Cd$_{3}$Zn$_{2}$Te$_{5}$ (Imm2) by GGA-PBEsol => bulk elastic modulus 44 GPa
Mg2CdZnSeS3 (Cm) by r²SCAN => conduction-band effective mass 0.22 m0
GaAl$_{2}$B$_{2}$N$_{5}$ (Cm), shear strain of +3.6% between the [001] and [010] directions by GGA-PBEsol (remark: without LO-TO splitting) => highest optical phonon frequency at Γ 995 cm-1
Zr$_{2}$CAs (R3m) by r²SCAN => basal-plane resistivity due to electron-phonon scattering at room temperature 48.45 μΩ cm, ρ$_{c}$ (phonon-limited, 300 K) 104.0 μΩ cm, electron-phonon interaction constant lambda 0.681, electron mean free path at room temperature 2.728 nm
Ba$_{3}$SrGa$_{4}$Si$_{4}$ (P-6m2) by WC => DOS within ~0.4 eV of E$_{F}$ 0.455 states/eV per atom
MgHg$_{2}$Be$_{2}$S$_{5}$ (Imm2) by SCAN+rVV10 => mean atomic volume 19.9 A^3/atom
YMgGa (P6$_{3}$mc), at a pressure of 4 GPa by HSE (remark: without LO-TO splitting) => highest optical phonon frequency at Γ 318 cm-1
LaCuGe (P-6m2) by r²SCAN => basal-plane resistivity due to electron-phonon scattering at room temperature 59.26 μΩ cm, ρ$_{c}$ (phonon-limited, 300 K) 145.8 μΩ cm, electron-phonon interaction constant lambda 0.385, electron mean free path at room temperature 6.549 nm
FrLi3S2 (P-3m1) by BLYP+D4+SOC => Debye temperature Θ$_{D}$ from the average sound velocity 130.8 K
CdCuVO$_{4}$ (Cm) by GGA-PBEsol (remark: doubtful; without LO-TO splitting) => highest optical phonon frequency at Γ 703 cm-1
AgCl$_{3}$ (R-3m) by HSE => calculated energy gap 2.23 eV
Au$_{5}$Cu$_{4}$ (I4/mmm) by r²SCAN => DOS within ~0.2 eV of E$_{F}$ 0.265 states/eV per atom